- dangling bond of Si3≡Si• type near the Si(001)/HfO2 interface, 0.7 Å into the Si from interface 2, the lower (001) face of Si against HfO2, total charge 0, reaction: among the atoms of Si-H + HCl, a step that breaks Si-H, O-H and Hf-Cl and forms Si-Cl, Hf-Cl, Hf-H and H-H: HISS (remark: one path at one site in one model; not checked against measurements) energy of the initial state relative to the neutral passivated site alone and HCl in the gas -0.21 eV, energy of the final state relative to the neutral passivated site alone and HCl in the gas -0.35 eV
- AsGaIn≡As• defect near the interface of Al2O3 on As-ended In0.5Ga0.5As(001), 1.3 Å into the In0.5Ga0.5As from interface 1, the upper As-terminated (001) face of In0.5Ga0.5As against Al2O3, total charge 0, reaction: among the atoms of As-H + HCl, a step that breaks As-H and As-H and forms H-H: r²SCAN (remark: one path at one site in one model; not checked against measurements) energy of the initial state relative to the neutral passivated site alone and HCl in the gas -0.85 eV, energy of the final state relative to the neutral passivated site alone and HCl in the gas -0.07 eV